DFT results

An O atom (bonded to 1 In, 2 Ga and 1 Zn; 3.23 Å from the defect) at interstitial H (charge +1; as a hydroxyl; nearest metals In at 2.3 Å, Zn at 2.4 Å, Zn at 2.4 Å, Ga at 2.7 Å and In at 2.8 Å) in amorphous InGaZnO4 generated with a cooling rate of 3 K/ps was studied in HSE06 on r2SCAN geometries (remark: such values missed their lab check; a learned potential made the glass; includes a lasting rearrangement of the glass), where its quadrupole coupling C_Q of ¹⁷O equals -2.71 MHz. Interstitial N in monoclinic Ga2O3 (charge 0, at a 3-fold site of O, C1 symmetry, atom: the defect's N, with 1 O and 2 Ga as neighbours) was studied in r2SCAN meta-GGA, where its single-atom (Einstein) wavenumber (stiffest axis, with all other atoms held) equals 940 cm-1, its single-atom (Einstein) wavenumber (middle axis, with all other atoms held) equals 761 cm-1 and its single-atom (Einstein) wavenumber (softest axis, with all other atoms held) equals 308 cm-1. CHCHCHC* dissociation to CHCHCH* + C* over the Si-terminated C54-TiSi2(111) slab was studied in harmonic transition-state theory on RPBE//rev-vdW-DF2 (remark: the surface itself rearranges; the saddle has no imaginary mode on a rigid slab; the barrier may be too low, as DFT didn't follow the whole path), where its log10 of the forward rate constant in s⁻¹ (200 °C) equals -0.9, its log10 of the forward rate constant in s⁻¹ (300 °C) equals 1.6, its log10 of the forward rate constant in s⁻¹ (400 °C) equals 3.4 and its log10 of the backward rate constant in s⁻¹ (300 °C, per site at unit coverages) equals 0.4. Within r2SCAN+rVV10, the reaction O-H* + SiH3(NSi2H6) → O-SiH3* + disilazane (first ligand exchange) on non-crystalline SiO2 with 4.1 surface OH per nm² (1.45 nm² cell) (remark: this method missed its lab check on barriers; one patch of a glass that a learned potential made) is found to have an activation barrier (from the adsorbed state) of 0.59 eV, a transition-state energy (relative to the separated reactants) of -0.07 eV, a reverse barrier (from the adsorbed products) of 0.95 eV and an overall barrier (largest rise from any state to a later one, desorption included) of 0.59 eV. Within HSE06 on r2SCAN+rVV10 geometries, MoS2 (P63/mmc) (2H polytype, in tension along [2-1-10], other stresses relaxed) (remark: the structure may change to another form before the highest stress; on a coarse k-mesh that may miss the band edges) is found to have a band gap (at r2SCAN+rVV10's highest stress) of 0.46 eV. Si2Cl6 on an unpassivated Si(100) wafer surface, p(2×2) with buckled dimers (coverage 0.85 per nm², intact) was studied in r2SCAN+rVV10 (remark: at best metastable, as a reacted form is lower in r2SCAN+rVV10), where its net Bader charge on the adsorbate equals -0.83 e and its vacuum level shift on adsorption equals 0.28 eV. Within r2SCAN + Boltzmann transport with a constant mean free path, LaCu2Sn2 (P4/nmm) (r2SCAN structure) (remark: this method missed its lab check) is found to have an apparent carrier density from the size of the mean Hall coefficient at 295 K of 1.70 ×10²² cm⁻³ and a Hall mobility at 295 K per nm of mean free path of 2.11 cm²/(V s). A Si dangling bond (backed by two Si and one Ge, a centre of the Pb family) near the interface of SiO2 on Si0.75Ge0.25(001) coherently strained to Si (0.9 Å into the Si0.75Ge0.25 from interface 1, total charge +1, reaction: Si-H → bare Si + H in a nearby bond) was studied in r2SCAN meta-GGA (remark: one path at one site in one model; more than one step, with one saddle converged; the products have a lower arrangement; only H's modes are counted; the same calculation in HSE06 missed its lab check), where its zero-point correction to the forward barrier (with hydrogen) equals -0.072 eV, its zero-point correction to the forward barrier (with deuterium) equals -0.051 eV, its zero-point correction to the reverse barrier (with hydrogen) equals -0.076 eV, its zero-point correction to the reverse barrier (with deuterium) equals -0.054 eV, its zero-point correction to the reaction energy (with hydrogen) equals 0.005 eV and its zero-point correction to the reaction energy (with deuterium) equals 0.003 eV.